DFT results

formula  space group  system  method  remark  result
Rh2AgCu3  P4/mmm  -  hybrid DFT (HSE06)  -  density of states within about 0.2 eV of the Fermi level 0.457 states/eV per atom; spin polarisation near the Fermi level -47.21 %; largest spin moment on one atom 1.165 μB
Ga<sub>8</sub>N<sub>2</sub>AsP<sub>3</sub>Sb<sub>2</sub>  C2, no. 5  -  evGW0@PBEsol  -  onset of strong absorption (10 per μm) 2.435 eV; reflectance at 589 nm 34.69 %; refractive index at 589 nm 3.855; extinction coefficient at 589 nm 0.198; refractive index at 193 nm 1.916; extinction coefficient at 193 nm 2.547
In<sub>3</sub>AuAl<sub>3</sub>Ge<sub>2</sub>  P-62m, no. 189  (10-10)-plane biaxial strain: -2.4%  MACE-MPA-0 (machine-learned potential)  -  energy relative to the unstrained cell 3.476 meV/atom; mean in-plane stress, positive in tension -1.098 GPa
ZnMoO<sub>4</sub>  C2/c, no. 15  -  DFT (r2SCAN)  -  electron effective mass 3.94 electron masses
Na<sub>2</sub>ScSbSe<sub>2</sub>S<sub>2</sub>  P2/m, no. 10  -  MS2  doubtful: it includes the strain energy of another functional's geometry  formation energy -1.24 eV per atom
Rh<sub>3</sub>PtCu<sub>3</sub>  R3m, no. 160  -  SevenNet-l3i5 (machine-learned potential)  -  bulk modulus 213 GPa
ScZr<sub>5</sub>  Cm, no. 8  -  DFT (r2SCAN)  -  calculated band gap 0.00 eV
CrCoFe<sub>6</sub>  I4/mmm, no. 139  -  DFT-PBEsol  doubtful  volume 10.9 Å³ per atom